Simulation summary

Crystal, Space group, Case, Theory, Result
HfCoGa2, Cmcm, "biaxial ε∥ = +1%, (100) plane", r2SCAN, first-shell Co bond distance (max.) 2.858 Å; lattice strain perpendicular to the (100) planes -0.939 %
Cr4CoNiB4, Pmmm, -2% biaxial strain in the (100) plane, r2SCAN, first-shell Co bond distance (max.) 1.987 Å; lattice strain perpendicular to the (100) planes 1.937 %
FeCoNi2B4, Pm, +3% uniaxial strain parallel to [100], r2SCAN, first-shell Co bond distance (max.) 2.184 Å; average transverse strain -0.953 %
IrCo4, C2/m, -1.6% uniaxial strain parallel to [100], PBEsol, first-shell Co bond distance (max.) 2.597 Å; average transverse strain 0.349 %
FeCoPtNi, P2/m, "biaxial ε∥ = +2%, (100) plane", PBEsol, first-shell Co bond distance (max.) 2.686 Å; lattice strain perpendicular to the (100) planes -1.281 %
ZrCoSi, Pnma, -1.5% biaxial strain in the (100) plane, r2SCAN, first-shell Co bond distance (max.) 2.460 Å; lattice strain perpendicular to the (100) planes 1.061 %
FeCo2B, Pnma, +0.5% biaxial strain in the (100) plane, PBEsol, first-shell Co bond distance (max.) 2.032 Å; lattice strain perpendicular to the (100) planes -0.704 %
CoIn2, Fddd, -0.75% uniaxial strain parallel to [001], r2SCAN, first-shell Co bond distance (max.) 2.754 Å; average transverse strain 0.168 %
CoPd, Pmma, -3% biaxial strain in the (001) plane, PBEsol, first-shell Co bond distance (max.) 2.764 Å; lattice strain perpendicular to the (001) planes 3.082 %
Ni4Co2AuIn3, Pm, -0.75% biaxial strain in the (001) plane, PBEsol, first-shell Co bond distance (max.) 3.152 Å; lattice strain perpendicular to the (001) planes 1.064 %
MoIr2Co, Cmcm, "biaxial ε∥ = -0.75%, (001) plane", r2SCAN, first-shell Co bond distance (max.) 2.686 Å; lattice strain perpendicular to the (001) planes 0.518 %
Ca2Co2N3, C2/m, pressurized to 10 GPa, PBEsol, first-shell Co bond distance (max.) 1.923 Å; volume change -6.519 %
Zr2Co2Ni, Immm, "biaxial ε∥ = -1.6%, (001) plane", r2SCAN, first-shell Co bond distance (max.) 2.746 Å; lattice strain perpendicular to the (001) planes 1.902 %
Nd2Co2Al, Immm, pressurized to 5 GPa, PBEsol, first-shell Co bond distance (max.) 2.881 Å; volume change -5.426 %
FeCo3Si2, C2/m, pressurized to 5 GPa, PBEsol, first-shell Co bond distance (max.) 3.060 Å; volume change -2.148 %
Co3NiIn12, Amm2, pressurized to 6 GPa, r2SCAN, first-shell Co bond distance (max.) 2.834 Å; volume change -6.359 %